Computed values

Within r²SCAN, Rh2In3 in P-3m1 is found to have an interband ε$_{2}$ at 3 eV of 8.1 and an interband ε$_{2}$ at 5 eV of 8.5.

Within r²SCAN, Pd5AuAs2 in Immm is found to have an interband ε$_{2}$ at 3 eV of 11 and an interband ε$_{2}$ at 5 eV of 6.7.

PdAg$_{6}$Au in P$\bar{6}$m2, no. 187 was studied in r²SCAN, where its interband ε$_{2}$ at 0.5 eV equals 133, its interband ε$_{2}$ at 0.75 eV equals 34, its interband ε$_{2}$ at 1 eV equals 12, its interband ε$_{2}$ at 1.25 eV equals 6.0, its interband ε$_{2}$ at 1.5 eV equals 5.1 and its interband ε$_{2}$ at 2 eV equals 7.0.

Within r²SCAN, BiSc2O2 in I4/mmm is found to have an interband ε$_{2}$ at 3 eV of 7.1 and an interband ε$_{2}$ at 5 eV of 5.1.

Ca$_{3}$Sn$_{5}$ in Cmcm, no. 63 was studied in r²SCAN, where its interband ε$_{2}$ at 0.5 eV equals 43, its interband ε$_{2}$ at 0.75 eV equals 45, its interband ε$_{2}$ at 1 eV equals 33, its interband ε$_{2}$ at 1.25 eV equals 32, its interband ε$_{2}$ at 1.5 eV equals 32 and its interband ε$_{2}$ at 2 eV equals 29.

Within r²SCAN, CaGaGe in Imm2 is found to have an interband ε$_{2}$ at 3 eV of 16 and an interband ε$_{2}$ at 5 eV of 6.7.

Within r²SCAN, Sc$_{3}$Ag$_{4}$Zn$_{4}$ in Immm, no. 71 is found to have an interband ε$_{2}$ at 3 eV of 8.6 and an interband ε$_{2}$ at 5 eV of 6.3.

Sc$_{2}$Bi in I4/mmm, no. 139 was studied in r²SCAN, where its interband ε$_{2}$ at 3 eV equals 16 and its interband ε$_{2}$ at 5 eV equals 9.7.

Within r²SCAN, SrAu$_{6}$Ge$_{4}$ in I$\bar{4}$2m, no. 121 is found to have an interband ε$_{2}$ at 3 eV of 11 and an interband ε$_{2}$ at 5 eV of 4.6.

Within r²SCAN, Cu$_{5}$Si$_{2}$ in Cmcm, no. 63 is found to have an interband ε$_{2}$ at 3 eV of 11 and an interband ε$_{2}$ at 5 eV of 7.4.

Nb$_{5}$Ru$_{6}$Sb in Immm, no. 71 was studied in r²SCAN, where its interband ε$_{2}$ at 0.5 eV equals 46, its interband ε$_{2}$ at 0.75 eV equals 38, its interband ε$_{2}$ at 1 eV equals 37, its interband ε$_{2}$ at 1.25 eV equals 36, its interband ε$_{2}$ at 1.5 eV equals 37 and its interband ε$_{2}$ at 2 eV equals 36.

Within r²SCAN, NbRhZn in P6$_{3}$/mmc, no. 194 is found to have an interband ε$_{2}$ at 0.5 eV of 39, an interband ε$_{2}$ at 0.75 eV of 32, an interband ε$_{2}$ at 1 eV of 30, an interband ε$_{2}$ at 1.25 eV of 32, an interband ε$_{2}$ at 1.5 eV of 29 and an interband ε$_{2}$ at 2 eV of 31.

Within r²SCAN, Sr$_{2}$LaRh$_{9}$ in R$\bar{3}$m, no. 166 is found to have an interband ε$_{2}$ at 3 eV of 12 and an interband ε$_{2}$ at 5 eV of 7.3.

Zr$_{3}$Pd$_{2}$PtAl$_{3}$ in P$\bar{6}$2m, no. 189 was studied in r²SCAN, where its interband ε$_{2}$ at 3 eV equals 13 and its interband ε$_{2}$ at 5 eV equals 12.

Ca$_{5}$Ag$_{4}$ in C2/m, no. 12 was studied in r²SCAN, where its interband ε$_{2}$ at 0.5 eV equals 72, its interband ε$_{2}$ at 0.75 eV equals 40, its interband ε$_{2}$ at 1 eV equals 26, its interband ε$_{2}$ at 1.25 eV equals 17, its interband ε$_{2}$ at 1.5 eV equals 12 and its interband ε$_{2}$ at 2 eV equals 7.5.

Y$_{4}$Ni$_{3}$Ga$_{16}$ in P4/mmm, no. 123 was studied in r²SCAN, where its interband ε$_{2}$ at 3 eV equals 19 and its interband ε$_{2}$ at 5 eV equals 8.0.